DFT results

LiHfIrPb (space group F-43m) by DFT-r2SCAN -> formation energy from the elements -0.57 eV atom⁻¹
FeNi2Ag (space group R-3m) by r2SCAN-L (remark: doubtful: it includes the strain energy of another functional's geometry) -> formation energy from the elements 0.16 eV atom⁻¹
InSe (space group I4/mmm) by r2SCAN+D4 -> formation energy from the elements -0.61 eV atom⁻¹; vs experimental value: InSe (phase not stated): formation enthalpy = -118 kJ/mol, or -0.6115 eV/atom (powder, 298.15 K, uncertainty 13 kJ/mol, auxiliary data not documented, oxygen combustion calorimetry)
RuRh3Pt4 (space group P4/mmm) by DFT-HSE06 -> formation energy from the elements 0.08 eV atom⁻¹
MgTi2Pt2 (space group Immm) by DFT-PBEsol -> formation energy from the elements -0.65 eV atom⁻¹
Au2SnSb (space group R-3m) by DFT-r2SCAN -> formation energy from the elements -0.05 eV atom⁻¹
Ba2Au2In (space group Immm) by DFT (LDA) (remark: doubtful: it includes the strain energy of another functional's geometry) -> formation energy from the elements -0.63 eV atom⁻¹
In6AlN6Sb (space group R3m) by DFT-r2SCAN -> formation energy from the elements -0.17 eV atom⁻¹
stannite copper cadmium germanium sulfide by DFT-HSE06 -> formation energy from the elements -0.54 eV atom⁻¹
Hf3Rh3Ni2B (space group P-62m) by DFT-r2SCAN -> formation energy from the elements -0.82 eV atom⁻¹
Cs2SrSn2SeS3 (space group Cm) by SCAN (remark: doubtful: it includes the strain energy of another functional's geometry) -> formation energy from the elements -1.26 eV atom⁻¹
Sr4Pt (space group P2/m) by rev-vdW-DF2 -> formation energy from the elements -0.43 eV atom⁻¹
Zn6GeO8 (space group Fm-3m) by r2SCAN+D3(BJ)-ATM -> formation energy from the elements -1.63 eV atom⁻¹
ordered YSc0.5Ga0.5N2 (space group Pmmm) by DFT-HSE06 -> formation energy from the elements -1.33 eV atom⁻¹
LiAuC2 (space group P-6m2) by DFT-PBEsol -> formation energy from the elements 0.29 eV atom⁻¹
Ca2HgP2 (space group I4/mmm) by SOGGA -> formation energy from the elements -0.75 eV atom⁻¹
Pb2Sn2HgS5 (space group Cm) by WC (remark: doubtful: it includes the strain energy of another functional's geometry) -> formation energy from the elements -0.42 eV atom⁻¹
Ag2SnGeCl6 (space group R3) by DFT (LDA) (remark: doubtful: it includes the strain energy of another functional's geometry) -> formation energy from the elements -0.79 eV atom⁻¹
NiPt2Cu (space group Pmmm) by DFT (LDA) -> formation energy from the elements -0.08 eV atom⁻¹
Cu2Zn3 (space group P-3m1) by PET-OMAD-S (machine-learned potential) -> formation energy from the elements -0.03 eV atom⁻¹; vs experimental value: Cu2Zn3 (phase not stated): formation enthalpy = -16 kcal/mol (298 K)
AlInSbBi (space group Pmm2) by DFT-r2SCAN -> formation energy from the elements -0.14 eV atom⁻¹
Mg2Zn2S3Se (space group Cmm2) by DFT-r2SCAN -> formation energy from the elements -1.27 eV atom⁻¹
SnSiC (space group P-3m1) by DFT-PBEsol -> formation energy from the elements 0.58 eV atom⁻¹
CuCdAs (space group P63mc) by PET-MAD-S 1.6 (machine-learned potential) -> formation energy from the elements -0.05 eV atom⁻¹
Ca3PtAl3Sn2 (space group P-62m) by WC -> formation energy from the elements -0.70 eV atom⁻¹
ordered Ga0.5Al0.5P0.25Sb0.75 (space group Amm2) by optB86b-vdW (remark: doubtful: it includes the strain energy of another functional's geometry) -> formation energy from the elements -0.18 eV atom⁻¹
In2GaTe2Se (space group P-3m1) by r2SCAN+SOC -> formation energy from the elements -0.37 eV atom⁻¹
Ti3W2Zn (space group Cmmm) by DFT-r2SCAN -> formation energy from the elements -0.04 eV atom⁻¹
ordered Mg0.5Cd0.5Se0.75Te0.25 (space group Pm) by DFT-r2SCAN -> formation energy from the elements -1.03 eV atom⁻¹
HfZrPtSe6 (space group Cm) by rVV10 -> formation energy from the elements -0.94 eV atom⁻¹
ordered CoNiAs0.25P0.75 (space group I4mm) by MACE-MPA-0 (machine-learned potential) -> formation energy from the elements -0.45 eV atom⁻¹
ScIrPdIn (space group I-4m2) by optB88-vdW -> formation energy from the elements -0.75 eV atom⁻¹